Calculated properties

We ran HSE06 on the (110) surface of BaHfSe3 (space group Cmcm) (10.0 Å film) and found that its mean NN distance is 2.676 Å, its z_max − z_min of the slab's atomic positions is 9.826 Å and its minimum nearest-neighbour distance is 2.411 Å.
We ran r2SCAN on the (110) Ca3AgIn2 surface (space group P4/mmm) (5.2 Å slab) and found that its mean NN distance is 3.109 Å, its z_max − z_min of the slab's atomic positions is 3.467 Å and its minimum nearest-neighbour distance is 2.962 Å.
We ran r2SCAN on the (11-20) surface of ScSb (space group P63/mmc) (10.2 Å film) and found that its mean NN distance is 2.859 Å, its z_max − z_min of the slab's atomic positions is 8.659 Å and its minimum nearest-neighbour distance is 2.821 Å.
We ran r2SCAN on the (0001) Mg2In7 surface (space group P-31m) (14.6 Å slab) and found that its mean NN distance is 3.148 Å, its z_max − z_min of the slab's atomic positions is 12.28 Å and its minimum nearest-neighbour distance is 3.101 Å.
When the (11-20) Nb4InC2Se surface (space group P-6m2) (4.8 Å slab) is calculated with r2SCAN, the mean NN distance is 2.275 Å, the z_max − z_min of the slab's atomic positions is 4.187 Å and the minimum nearest-neighbour distance is 2.050 Å.
We ran HSE06 on the (110) Ga2GeSe surface (space group I-42d) (4.0 Å slab) and found that its mean NN distance is 2.434 Å, its z_max − z_min of the slab's atomic positions is 3.100 Å and its minimum nearest-neighbour distance is 2.424 Å.
We ran r2SCAN on the (110) Au5AgZn4 surface (space group P4/mmm) (4.3 Å slab) and found that its mean NN distance is 2.629 Å, its z_max − z_min of the slab's atomic positions is 2.761 Å and its minimum nearest-neighbour distance is 2.612 Å.
We ran r2SCAN on the (11-20) Ba2PdGe surface (space group R3m) (4.5 Å slab) and found that its mean NN distance is 2.795 Å, its z_max − z_min of the slab's atomic positions is 2.534 Å and its minimum nearest-neighbour distance is 2.499 Å.
When the (100) TiPtO4 surface (space group I41md) (9.7 Å slab) is calculated with r2SCAN, the mean NN distance is 1.915 Å, the z_max − z_min of the slab's atomic positions is 9.056 Å and the minimum nearest-neighbour distance is 1.805 Å.
We ran HSE06 on the (010) Cs2AgCl7 surface (space group I4/mmm) (11.3 Å slab) and found that its mean NN distance is 2.576 Å, its z_max − z_min of the slab's atomic positions is 11.09 Å and its minimum nearest-neighbour distance is 2.265 Å.
When the (100) SrAuZn2Sn surface (space group I4mm) (6.7 Å slab) is calculated with r2SCAN, the mean NN distance is 2.742 Å, the z_max − z_min of the slab's atomic positions is 5.242 Å and the minimum nearest-neighbour distance is 2.541 Å.
When the (10-10) Sc2TeSe surface (space group R-3m) (11.4 Å slab) is calculated with r2SCAN, the mean NN distance is 2.707 Å, the z_max − z_min of the slab's atomic positions is 12.19 Å and the minimum nearest-neighbour distance is 2.595 Å.
When the (11-20) surface of CsYbS2 (space group R-3m) (5.9 Å film) is calculated with HSE06, the mean NN distance is 2.828 Å, the z_max − z_min of the slab's atomic positions is 5.129 Å and the minimum nearest-neighbour distance is 2.533 Å.
We ran HSE06+D3 on a freestanding sheet of In2Ga6Se7S (space group Cm) (2-layer) and found that its mean NN distance is 2.459 Å, its distance between the outermost atomic planes is 13.70 Å and its mean layer spacing is 8.374 Å.
When the (100) RhGa3 surface (space group P42/mnm) (6.5 Å slab) is calculated with r2SCAN, the mean NN distance is 2.475 Å, the z_max − z_min of the slab's atomic positions is 4.959 Å and the minimum nearest-neighbour distance is 2.391 Å.
When the (110) surface of WNi2Cu (space group P4/mmm) (7.5 Å film) is calculated with r2SCAN, the mean NN distance is 2.469 Å, the z_max − z_min of the slab's atomic positions is 5.570 Å and the minimum nearest-neighbour distance is 2.434 Å.
We ran r2SCAN on the (10-11) Be2Zr surface (space group P6/mmm) (9.2 Å slab) and found that its mean NN distance is 2.328 Å, its z_max − z_min of the slab's atomic positions is 7.101 Å and its minimum nearest-neighbour distance is 2.164 Å.
When the (11-20) surface of Mg3Y4Bi (space group R-3m) (5.3 Å film) is calculated with r2SCAN, the mean NN distance is 3.157 Å, the z_max − z_min of the slab's atomic positions is 3.590 Å and the minimum nearest-neighbour distance is 3.126 Å.
When the (311) Pt surface (5.9 Å slab) is calculated with r2SCAN, the mean NN distance is 2.542 Å, the z_max − z_min of the slab's atomic positions is 3.898 Å and the minimum nearest-neighbour distance is 2.502 Å.
When the (10-10) Cd6Se5Te surface (space group P31m) (19.6 Å slab) is calculated with r2SCAN, the mean NN distance is 2.646 Å, the z_max − z_min of the slab's atomic positions is 18.00 Å and the minimum nearest-neighbour distance is 2.568 Å.
We ran PBEsol on the (001) EuMoO4 surface (space group I41/a) (11.5 Å slab) and found that its mean NN distance is 1.897 Å, its z_max − z_min of the slab's atomic positions is 10.45 Å and its minimum nearest-neighbour distance is 1.758 Å.
We ran PBEsol on a (110) slab of FeSi2 (~8 Å thick, outermost Fe replaced by Cr) (remark: doubtful) and found that its mean NN distance is 2.352 Å, its distance between the outermost atomic planes is 6.554 Å and its substituent–host nearest-neighbor distance in the film is 2.432 Å.
When the (10-10) Sc2ZrAl6 surface (space group P6/mmm) (19.9 Å slab) is calculated with r2SCAN, the mean NN distance is 2.718 Å, the z_max − z_min of the slab's atomic positions is 18.05 Å and the minimum nearest-neighbour distance is 2.562 Å.
We ran PBEsol on the (110) CrMn2Si surface (space group Fm-3m) (3.9 Å slab) (remark: doubtful) and found that its mean NN distance is 2.300 Å, its z_max − z_min of the slab's atomic positions is 2.306 Å and its minimum nearest-neighbour distance is 2.267 Å.
We ran r2SCAN on the (101) surface of SrRh2As2 (space group I4/mmm) (15.2 Å film) and found that its mean NN distance is 2.567 Å, its z_max − z_min of the slab's atomic positions is 14.37 Å and its minimum nearest-neighbour distance is 2.340 Å.
We ran PBEsol on a (101) slab of TaAu (film thickness ~12 Å, {111}-oriented with respect to the parent cubic axes, Nb in place of the outermost Ta) and found that its mean NN distance is 2.796 Å, its distance between the outermost atomic planes is 9.411 Å and its substituent–host nearest-neighbor distance in the film is 2.733 Å.
We ran PBEsol on the (100) NpCu2Ge2 surface (space group I4/mmm) (4.0 Å slab) and found that its mean NN distance is 2.514 Å, its z_max − z_min of the slab's atomic positions is 2.494 Å and its minimum nearest-neighbour distance is 2.396 Å.
When the (111) Hf3Si surface (space group Pm-3m) (12.2 Å slab) is calculated with r2SCAN, the mean NN distance is 2.952 Å, the z_max − z_min of the slab's atomic positions is 9.703 Å and the minimum nearest-neighbour distance is 2.907 Å.
When the (100) ScAgSe2 surface (space group P212121) (4.0 Å slab) is calculated with HSE06, the mean NN distance is 2.647 Å, the z_max − z_min of the slab's atomic positions is 2.560 Å and the minimum nearest-neighbour distance is 2.603 Å.
When the (100) CaRuCoAs2 surface (space group I-4m2) (4.0 Å slab) is calculated with PBEsol, the mean NN distance is 2.434 Å, the z_max − z_min of the slab's atomic positions is 3.347 Å and the minimum nearest-neighbour distance is 2.283 Å.
We ran PBEsol on the (110) NbVFe2 surface (space group P4/mmm) (3.9 Å slab) (remark: doubtful) and found that its mean NN distance is 2.363 Å, its z_max − z_min of the slab's atomic positions is 2.199 Å and its minimum nearest-neighbour distance is 2.303 Å.
When the (010) orthorhombic perovskite BiInO3 surface (space group Pna21) (5.6 Å slab) is calculated with HSE06, the mean NN distance is 2.106 Å, the z_max − z_min of the slab's atomic positions is 4.729 Å and the minimum nearest-neighbour distance is 2.071 Å.